Ba2SiGeTe6 (P-1) (P-1 order with 100% unlike pairs) was studied in DFT (r2SCAN), where its volumetric mass density equals 4.971 g cm⁻³, its average nearest-neighbor distance ⟨d_NN⟩ equals 2.735 angstrom, its lattice parameter a equals 9.692 angstrom, its cell parameter along the b axis equals 9.820 angstrom and its lattice constant c equals 10.14 angstrom.

Mn6In2N (P4/mmm) was studied in DFT (r2SCAN), where its volumetric mass density equals 7.115 g cm⁻³, its average nearest-neighbor distance ⟨d_NN⟩ equals 2.405 angstrom, its lattice parameter a equals 4.039 angstrom, its lattice constant c equals 8.202 angstrom and its average Mn-site bond length (first coordination sphere) equals 2.687 angstrom.

HfRh2P2 (#164) was studied in DFT (r2SCAN), where its volumetric mass density equals 9.576 g cm⁻³, its average nearest-neighbor distance ⟨d_NN⟩ equals 2.380 angstrom, its lattice parameter a equals 3.847 angstrom, its lattice constant c equals 6.039 angstrom and its mean bond length between the Rh site and its 4 nearest neighbours equals 2.327 angstrom.

HgMg3STe3 (#160) was studied in hybrid DFT (HSE06), where its volumetric mass density equals 4.586 g cm⁻³, its average nearest-neighbor distance ⟨d_NN⟩ equals 2.671 angstrom, its lattice parameter a equals 4.453 angstrom, its lattice constant c equals 43.55 angstrom and its average Mg-site bond length (first coordination sphere) equals 2.688 angstrom.